Calculations on Hf₂PtS₆ (space group No. 148) (at 2 GPa) with OFR2 (remark: doubtful) yield an index of refraction n for 589 nm light of 3.550 and an Im(ñ) at 589 nm of 1.310.
Calculations on TaCoIrNi (space group No. 47) with DFT-LDA (remark: without LO-TO splitting) yield a highest phonon wavenumber at q = 0 (without LO–TO splitting) of 263 cm^-1.
With r2SCAN+rVV10, we obtain for GeSnSSe₃ (space group No. 8) (at the lattice parameters of TiSnSSe₃) a calculated lowest direct bandgap of 0.766 eV.
With SevenNet-l3i5 (machine-learned potential), we obtain for RuCo₂Ni₂Si₁₀ (space group No. 160) (+2.4% axial strain in the [0001] direction) an average volume per atom of 13.4 Å³/atom.
Calculations on Ca₄Hf₃O₁₀ (space group No. 139) with mBEEF yield an average volume per atom of 13.7 Å³/atom.
Calculations on NbRhAuZn (space group No. 119) with r2SCAN meta-GGA yield a heat of formation of -0.26 eV/atom.
Calculations on Sc3InN4 (space group Pm-3m) (+2% biaxial strain in the (001) plane, other dimensions held) with DFT (PBEsol) (remark: without LO-TO splitting) yield a highest phonon wavenumber at q = 0 (without LO–TO splitting) of 524 cm^-1.
With LAK, we obtain for AgVF₆ (space group No. 148) a calculated bandgap energy of 1.10 eV.
Calculations on Mn15Co (space group Cmmm) (on the lattice of V15Co) with DFT (PBEsol) (remark: doubtful) yield a mean distance to the closest neighbouring atom of 2.501 Å and a ⟨d⟩ from the Mn site to its 8 NNs of 2.543 Å.
Calculations on C₈H₁₂S₄ (space group No. 2) (at 1.5 GPa) with HSE06+D3 (remark: doubtful) yield a reciprocal of the direction-averaged inverse hole effective mass of 1.957 m_0.
Calculations on Cs4CdZnGe2 (space group C2/m) (-3% biaxial strain in the (001) plane) with HSE06 hybrid DFT yield a calculated lowest direct bandgap of 0.914 eV.
Calculations on Ni₇Ge₂Si₂ (space group No. 156) with r2SCAN meta-GGA yield a unit-cell parameter a of 3.889 Å, a cell length c of 9.837 Å, a theoretical density of 7.891 g/cm3 and a mean distance to the closest neighbouring atom of 2.311 Å.